orthorhombic Sb2Se3 [Pnma], Bi on the Se site (Bi_{Se}), at the 4c position, 3 × Sb at ⟨d⟩ = 2.87 Å by r2SCAN+rVV10 with HSE06 band edges (remark: a lower state may be missing; such peaks were too low in GaN; this method missed its lab check on levels) -> PL band maximum ħω_max for radiative capture of a VBM hole in charge state -1 0.45 eV
wurtzite BeO [P63mc], interstitial Ag by r2SCAN with HSE06 band edges (remark: a lower state may be missing; the guest may have taken a host atom's site; the carriers may be the host's own; such peaks were too low in GaN) -> PL band maximum ħω_max for radiative capture of a VBM hole in charge state 0 5.34 eV
cubic La2O3, In on the La site (In_{La}), Wyckoff 8a site, 6-fold coordinated by O, mean neighbour distance 2.45 Å by r2SCAN with HSE06 band edges + a polaron self-interaction correction (remark: a charge may not be stable; such peaks were too low in GaN) -> vertical emission energy for radiative electron capture by the +1 state 3.01 eV
orthorhombic PbZrO3, Au on the Pb site (Au_{Pb}), 4h lattice site, first shell of 8 O atoms, mean neighbour separation 2.73 Å by r2SCAN with HSE06 band edges (remark: such peaks were too low in GaN; this method missed its lab check on levels) -> PL band maximum ħω_max for radiative capture of a VBM hole in charge state -3 1.26 eV